Calculations on V_{In} (q = 0) (site 3 of 6) in triclinic In6P2As3Sb (P1, No. 1) (24-atom simulation cell) with DFT-HSE06 yield a calculated highest occupied to lowest unoccupied eigenvalue gap of 0.000 eV.

With DFT-HSE06, we obtain for tetragonal Hg2STe (P-4m2, No. 115) a calculated highest occupied to lowest unoccupied eigenvalue gap of 0.000 eV.

Calculations on In_{i} (q = 0) in hexagonal Mo3InS3 (P6_3/m, No. 176) (28-atom simulation cell) with EV93 yield a calculated highest occupied to lowest unoccupied eigenvalue gap of 0.000 eV.

Calculations on V_{Ti} (q = 0) (13-fold site) in monoclinic Ti3Ni4Si4 (C2/m, No. 12) (33-atom simulation cell) with optB88-vdW yield a calculated highest occupied to lowest unoccupied eigenvalue gap of 0.000 eV.

Calculations on P_{O} (4-fold site) in lakargiite (CaZrO3) (1/24 substitution) with DD-RSH-CAM yield a calculated highest occupied to lowest unoccupied eigenvalue gap of 2.635 eV, a total spin moment per cell of 1 μB and a maximum atom-resolved spin moment of 0.350 μB.

With DFT-HSE06, we obtain for V_{Mn} (q = 0) in rhombohedral Mn3WO6 (R-3, No. 148) (40-atom simulation cell) (remark: not the ground state) a calculated highest occupied to lowest unoccupied eigenvalue gap of 1.687 eV, a total spin moment per cell of 53 μB and a maximum atom-resolved spin moment of 4.364 μB.

With DFT-HSE06, we obtain for O_{P} (next to 1 Nb and 5 Ta) in monoclinic TaNbP2 (Pc, No. 7) (1/16 substitution) a calculated highest occupied to lowest unoccupied eigenvalue gap of 0.000 eV.

Calculations on Zn substituting for Pd in ZrPdAs (P63/mmc) (1 in 12) with BEEF-vdW yield a calculated highest occupied to lowest unoccupied eigenvalue gap of 0.000 eV.

With DD-RSH-CAM, we obtain for a neutral Si vacancy in CdSnSiO5 (C2/c) (48-atom cell) a calculated highest occupied to lowest unoccupied eigenvalue gap of 2.328 eV, a total spin moment per cell of 2 μB and a maximum atom-resolved spin moment of 0.517 μB.

Calculations on V_{C} (q = 0) in monoclinic Si7C2Ge5 (C2, No. 5) (56-atom simulation cell) with DFT-r2SCAN yield a calculated highest occupied to lowest unoccupied eigenvalue gap of 0.119 eV.

Calculations on N_{O} (3-fold site) in monoclinic InCu7O4 (C2/m, No. 12) (dopant: N, 25%) with LDA+U yield a calculated highest occupied to lowest unoccupied eigenvalue gap of 0.000 eV.

Calculations on Ta_{W} (site 2 of 3) in trigonal W3Se2Te4 (P3m1, No. 156) (1/12 substitution) with r2SCAN+rVV10 yield a calculated highest occupied to lowest unoccupied eigenvalue gap of 0.000 eV.